First-principles data

Calculations on gaseous NbI3 (name: niobium triiodide) with PBE0-D3(BJ)//ωB97X-D3(BJ) (remark: not checked against measurements) yield a vertical ionization energy of 7.48 eV, an adiabatic ionization potential of 7.44 eV and an electron affinity E(optimized neutral) − E(optimized anion) of 2.54 eV.

With LDA, we obtain for In-doped zinc-blende AlN (16.7% of cations replaced) (stress-free, one quasi-random Al40In8N48 cell) (remark: not checked against measurements) an energy relative to the wurtzite phase of 12.6 meV per formula unit.

Calculations on the CsCl-type IrAl(110) / about 10 Å of melt-quenched TiN / CsCl-type IrAl(110) junction (mean of 3 small samples, listed from the bottom up, close-packed rows parallel) with r²SCAN + Landauer transport (remark: this method missed its lab check on sharp joins of pure metals; a learned potential made the glass) yield an area-specific resistance of 15.2 fΩ m².

Calculations on an O atom (bonded to 1 In, 2 Ga and 1 Zn; 2.68 Å from the defect) at interstitial H (charge -1; as a hydroxyl; nearest metals Zn at 2.5 Å, Ga at 2.6 Å, In at 2.8 Å, In at 2.9 Å and In at 3.0 Å) in amorphous In-Ga-Zn-O (In:Ga:Zn = 2:3:1) with HSE06 on r²SCAN geometries (remark: such values missed their lab check; a learned potential made the glass; metals trap two of the electrons, and in HSE06 such forms are almost never as stable as charge +1; includes a lasting rearrangement of the glass) yield a NQCC C_Q for ¹⁷O of -2.14 MHz.

Calculations on BaTiO3 (perovskite, 8 f.u.) with 1 Sc-for-Ti and 1 Ta-for-Ti substitutions (lowest arrangement found, stress-free, space group Cm, pseudocubic axes a ≤ b ≤ c, single domain at 0 K and fixed strain) with LDA (remark: the same calculation in r2SCAN+rVV10 missed its lab check; the cell is polar, so this may be a frozen ferroelectric's response) yield an orientationally averaged static dielectric constant of 67.9, a static dielectric constant ε_0 in the a direction of 82.9, a static permittivity in the b direction of 82.9 and a static k value in the c direction of 38.0.

Calculations on the reaction OH* + BuPO3H2 → O2P(OH)Bu* + H2O (BuPO3H2 = butylphosphonic acid) on hydroxylated monoclinic ZrO2(-111) facet bearing 4.5 bridging OH groups per square nanometer (1.33 nm² cell) with HSE06-D3(BJ)//r²SCAN+rVV10 (remark: not checked against measurements) yield an adsorbed-product state energy with respect to the isolated reactants of -3.09 eV, a ΔE_r for non-interacting reactants going to non-interacting products of -1.77 eV and a desorption energy of the gaseous by-product of 1.32 eV.

Calculations on gaseous IrClBr2 (name: dibromochloroiridium) with ωB97M-V//ωB97X-D3(BJ) (remark: a ground state's spin is unsure) yield an iridium 5d content of the orbital containing the added electron in the relaxed negative ion of 68 %, a bromine 4p content of the orbital containing the added electron in the relaxed negative ion of 19 %, a chlorine 3p content of the orbital containing the added electron in the relaxed negative ion of 10 % and an RMS radius of the excess-electron orbital in the relaxed anion of 1.8 angstrom.

Calculations on the homogeneous gas reaction in which WOCl4 and AlI3 swap ligands to yield WOCl3I and AlClI2 with PBE0-D3(BJ)//ωB97X-D3(BJ) (remark: not checked against measurements) yield a ΔH of reaction at 298 K of -0.1 kJ/mol.

Calculations on a N interstitial defect in IGZO (No. 10) (Ga and Zn ordered in rows, charge +2, spin 1/2, about Cs symmetry, nucleus: N with 2 O at 1.33 to 1.36 Å and 1 In at 2.20 Å, part of the defect and with the most spin) with DD-PBE0 on HSE06 geometries yield an isotropic ¹⁴N hfcc of 45.4 MHz, a ¹⁴N anisotropic hyperfine constant b (A∥ = a + 2b) of 42.2 MHz, a C_Q(¹⁴N) of 5.19 MHz and a local spin population from Voronoi analysis of 0.675 electrons.

With r²SCAN+rVV10, we obtain for tetrakis(dimethylamido)hafnium adsorbed on a full inhibitor layer of pyrrole (bound by pyrrole → C4H4N* + ½ H2; 4.7 per nm²) on clean tungsten (110) surface (1.48 nm² cell) (remark: not checked against measurements) an E_ads of the molecule (negative = bound) of -1.12 eV.

With binary-encounter-Bethe (BEB) theory on Hartree-Fock orbitals with an ωB97M-V threshold, we obtain for gaseous SiPhCl2 (name: dichloro(phenyl)silicon) (remark: not checked against measurements) a maximum total electron ionization cross section σ_max of 20.8 Å² and a position of the maximum in the electron ionisation cross-section of 72 eV.

With rev-vdW-DF2, we obtain for Nb3Cl7 (No. 64) a minimum Cl-Cl distance of 3.300 angstrom, a nearest Cl–Nb separation of 2.436 angstrom and a minimum Nb-Nb distance of 2.895 angstrom.

With binary-encounter-Bethe (BEB) theory on Hartree-Fock orbitals with an ωB97M-V threshold, we obtain for gaseous Si(allyl)(OMe)3 (name: (allyl)trimethoxysilane) (remark: not checked against measurements) a maximum total electron ionization cross section σ_max of 22.0 Å² and a position of the maximum in the electron ionisation cross-section of 82 eV.

With DLPNO-CCSD(T)/CBS//B3LYP-D4 plus ωB97M-V/SMD solvation with no outer waters and a literature proton hydration energy, we obtain for [Al(C3H2O4)(H2O)4]⁺(aq) = [Al(C3H2O4)(OH)(H2O)3](aq) + H⁺(aq) (ligand, in any protonation state: malonate) (remark: the same calculation in ωB97M-V/SMD missed its lab check; the method's mean absolute error on like measurements is 4.4 log units) an acidity constant pK_a at 25 °C of 3.4.

With PBE0-D3(BJ)/SMD//B3LYP-D4, we obtain for the aqueous cleavage of the Si-N bond of Si(OSiH3)2(OH)-NHSiH3 (a cluster model of silicon oxynitride) by HF (3 further explicit waters, etchant at 1 mol/L, associative path) (remark: this method missed its lab check; in ωB97M-V/SMD it lies below a neighboring minimum, so is no barrier from that side) a ΔG of TS2 vs. separated reactants (H transfer, 25 °C) of 43.2 kJ/mol.

Calculations on PFO* on Mo(110) with RPBE//rev-vdW-DF2 (remark: the same calculation in rev-vdW-DF2 missed its lab check) yield an energy of formation from H2O(g), PH3(g), HF(g) and H2(g) of -2.09 eV.

Calculations on CaAu5 (No. 216) (r2SCAN structure) with r2SCAN yield a ρ₀ × λ, isotropic constant electron mean free path of 19.9 ×10⁻¹⁶ Ω m².

With ωB97M-V/SMD//B3LYP-D4 with no outer waters, we obtain for the [TiF6]²⁻ anion in water (octahedral, singlet) an IAO partial charge of Ti of 1.66 e and a mean IAO partial charge on the F ligands of -0.61 e.

With PBEsol on r²SCAN geometries, we obtain for Ti diffusion via vacancies in nickel monosilicide (No. 62) (on Ni's site, paired with a vacancy of Ni, axes b < a < c) (remark: not checked against measurements; an upper bound; activation energies built on it missed their lab check) a migration barrier E_m (∥ [010]) of 2.17 eV, an upper-bound activation energy for migration in three dimensions of 2.61 eV and an E_saddle,max (solute hops) − E_min (solute–vacancy pair) of 0.72 eV.

With ωB97M-V/SMD//B3LYP-D4, we obtain for the fourth transition state in the aqueous cleavage of the Si-N bond of Si(OH)3-NHSiH3 (a cluster model of silicon nitride) by NH3 (3 further explicit waters, etchant at 1 mol/L, associative path; at this point: Si-N breaks) a Wiberg bond index of the Si–N bond to the leaving group of 0.17, an IAO atomic charge at the Si centre of 1.82 e and an IAO atomic charge on the departing N atom of -0.98 e.

With PBEsol, we obtain for a Zn-on-Ga substitution in cubic gallium(III) phosphide (charge -1) a Zn–P interatomic distance (4 closest P neighbours) of 2.34 angstrom and a harmonic zinc–phosphorus stretch constant for the 4 closest phosphorus atoms of 5.1 eV/Å².

Calculations on C on Si's site next to Mg on Si's site in beta-Si3N4 (P63/m) (charge -2, atom: C with 3 N at 1.32 to 1.43 Å, part of the defect) with r²SCAN ΔSCF (remark: such values missed their lab check; less sure, as charge may have moved towards the hole) yield a C 1s binding energy minus that of carbon substituting for silicon in charge state 0 of -1.83 eV and a C 1s XPS shift due to final-state effects (referenced to carbon substituting for silicon in the 0 charge state) of 0.04 eV.

With PBE0-D3(BJ)//ωB97X-D3(BJ), we obtain for gaseous HfCl(OH) (name: chloro(hydroxo)hafnium) (remark: not checked against measurements) a first VDE of the corresponding monoanion of 0.92 eV.

Calculations on vanadium on a nickel site at an antiphase domain boundary lying on (112) in nickel monoaluminide (No. 221) (with a shift of 1/2[11-1]) with r2SCAN (remark: not checked against measurements) yield a segregation energy at the site closest to the fault plane (negative = bound) of -0.499 eV.